Computed values

The (110) facet of GeHgSb₂ (space group No. 122) (6.7-Å-thick slab) was studied in DFT-LDA (remark: doubtful: it includes the strain energy of another functional's geometry), where its surface energy equals 0.57 J/m².

A neutral Al vacancy (site 2 of 2) in Sc5Al3N8 (space group P4mm) (32-atom cell) was studied in r2SCAN+D3(BJ) (remark: doubtful: the moment doesn't fit the electron count, so bands are partly filled on this k-mesh), where its net spin moment of the cell equals 2.482 μB and its largest spin moment on one atom equals 0.609 μB.

Within DFT-LDA, a neutral In vacancy (site 4 of 7) in In7GaSe6S2 (space group Pm) (32-atom cell) is found to have a computed widest gap near the Fermi level of 0.550 eV and a computed gap between filled and empty levels of 0.000 eV.

Within optB88-vdW, a neutral vacant Pd site (Va_Pd) (5-fold site) in GaGeLaPd₂ (space group No. 129) (periodic cell with 30 atoms) is found to have a density of states within about 0.4 eV of the Fermi level of 0.681 states/eV per atom.

A Bi atom occupying an As lattice site (Bi_As) (3-fold site) in As₄Cd₂Ge (space group No. 62) (substituted fraction x = 1/16) was studied in HISS (remark: doubtful: the k-points may have missed a band edge, or a crossing of bands), where its computed widest gap near the Fermi level equals 0.898 eV and its computed gap between filled and empty levels equals 0.898 eV.

Within r2SCAN+D3(BJ), a Se atom occupying a Te lattice site (Se_Te) (site 7 of 8) in Mo₂NbTe₈W (space group No. 6) (substituted fraction x = 1/32) is found to have a density of states within about 0.4 eV of the Fermi level of 0.331 states/eV per atom.

Within HISS, a neutral vacant Sr site (Va_Sr) in BaCrF₈Sr₂ (space group No. 2) (periodic cell with 36 atoms) is found to have a computed widest gap near the Fermi level of 5.330 eV, a computed gap between filled and empty levels of 5.330 eV, a net spin moment of the cell of 10 μB and a largest spin moment on one atom of 3.295 μB.

A slab model of the (001) surface of Ag₄Cu (film thickness ca. 11 Å, Miller indices {103} in the underlying tetragonal lattice, Zn substitution at the outermost Ag positions) was studied in DFT-LDA, where its density of states within about 0.2 eV of the Fermi level equals 0.350 states/eV per atom.